Formula; Space group; Functional; Result
NaBaCoF6; #14; r2SCAN+U; "per-atom electron population of the occupied Ba(5p) states 5.9; DOS-weighted average of E − E_VBM over occupied Ba 5p states -8.92 eV; per-atom electron population of the occupied Co(3d) states 6.6; DOS-weighted average of E − E_VBM over occupied Co 3d states -4.14 eV; per-atom electron population of the occupied F(2p) states 5.7; DOS-weighted average of E − E_VBM over occupied F 2p states -1.86 eV"
RbK(NH2)2; Pm; r2SCAN+rVV10; "K quadrupolar coupling constant CQ (absolute value) 0.308 MHz; max. NQR freq. (K) 0.157 MHz"
TcBe22; #227; r2SCAN; "plasma energy ħω_p 3.46 eV; root mean square (RMS) electron velocity on the Fermi surface 4.94 ×10⁵ m/s; resistivity–mean free path product (ρλ) 23.1 ×10⁻¹⁶ Ω m²"
Mg5Ga2As6; Pbam; r2SCAN; "EFG Vzz (Ga) 1.57 ×10²¹ V/m²; gallium electric field gradient (EFG) asymmetry parameter 0.72; Ga quadrupolar coupling constant CQ (absolute value) 6.49 MHz; max. NQR freq. (Ga) 3.52 MHz"
Rb2Au(HF2)F4; #139; r2SCAN shifted to the HSE06 gap; "refractive index extrapolated to infinite wavelength 1.56; optical permittivity ε_opt 2.42; refractive index at a wavelength of 589 nm 1.58; long-wavelength birefringence 0.114; birefringence Δn at 589 nm 0.128; Abbe's number 42"
BaAu6Ge2; #123; HSE06; calculated VBM–CBM gap 0.00 eV
Rb3Ca2PbF9; #164; r2SCAN; "EFG Vzz (Ca) 0.25 ×10²¹ V/m²; calcium electric field gradient (EFG) asymmetry parameter 0.00; Ca quadrupolar coupling constant CQ (absolute value) 0.243 MHz; max. NQR freq. (Ca) 0.052 MHz; EFG Vzz (Pb) -2.89 ×10²¹ V/m²; lead electric field gradient (EFG) asymmetry parameter 0.00"
Cr2RhWO8; #65; r2SCAN+U; ΔEf -1.98 eV/atom